1. ZrReSn2S8 (space group C2/m): r2SCAN+D3(BJ)-ATM+SOC heat of formation -0.79 eV per atom
2. ScAuO (space group P4/nmm): MS0 heat of formation -2.30 eV per atom
3. CoIn2 (space group I4/mcm): N12 heat of formation -0.09 eV per atom
4. Hf2ZrS2Se2Te2 (space group C2/m): PET-OMat-S (machine-learned potential) (remark: doubtful: it includes the strain energy of another functional's geometry) heat of formation -1.25 eV per atom
5. K2AuCuSe2 (space group C2/m): DFT (LDA) heat of formation -0.66 eV per atom
6. Zr2GaC (space group R3m): DFT-HSE06 (remark: doubtful: it includes the strain energy of another functional's geometry) heat of formation -0.85 eV per atom
7. TlAlO2 (space group P6_3/mmc): LAK heat of formation -2.07 eV per atom
8. ordered Cs0.75Rb0.25AsH (space group P1): r2SCAN+D4 heat of formation -0.40 eV per atom
9. SnCGeSi5 (space group Pmm2): mBEEF heat of formation 0.31 eV per atom
10. CsLaSTe (space group R3m): TM heat of formation -1.75 eV per atom
11. Au2CdSiSe4 (space group I-42m): DFT-r2SCAN heat of formation -0.28 eV per atom
12. SrAlLaIn (space group P4mm): PET-MAD-S 1.6 (machine-learned potential) heat of formation -0.41 eV per atom
13. Ti3Mo2 (space group R-3m): DFT-r2SCAN heat of formation -0.11 eV per atom
14. tellurium(IV) oxide (space group C2): DFT-r2SCAN (remark: doubtful: it relaxed to a cell whose proportions differ from the given one's by over 8%) heat of formation -1.02 eV per atom; vs expt.: TeO2 (P41212): formation enthalpy = -1.1123 eV/atom (298 K)
15. HfNbAsP (space group P6_3mc): PET-OMat-S (machine-learned potential) heat of formation -0.93 eV per atom
16. Ti4SiC2S (space group P-6m2): DFT-HSE06 heat of formation -1.16 eV per atom
17. ordered In0.8Al0.2Sb (space group I-4m2): PET-OMAD-S (machine-learned potential) heat of formation -0.08 eV per atom
18. Y2Si (space group I4/mcm): DFT-HSE06 (remark: doubtful: it includes the strain energy of another functional's geometry) heat of formation -0.57 eV per atom
19. Ba2LaFeO6 (space group Fm-3m): DFT-HSE06 (remark: not the ground state) heat of formation -2.40 eV per atom
20. YCo2SiSb (space group I4mm): DFT-HSE06 (remark: doubtful) heat of formation -0.59 eV per atom
21. Ba2Pb2As2O (space group I4/mmm): DFT-r2SCAN heat of formation -1.09 eV per atom
22. TiRh (space group Cmcm): DFT-r2SCAN heat of formation -0.81 eV per atom; vs expt.: TiRh (phase not stated): formation enthalpy = -143 kJ/mol (calorimetry at 1400 K, high-temperature mixing calorimetry)
23. Na2MgSiS4 (space group I-42m): DFT-HSE06 heat of formation -1.20 eV per atom
24. InB3Sb2As2 (space group Amm2): DFT-PBEsol heat of formation 0.42 eV per atom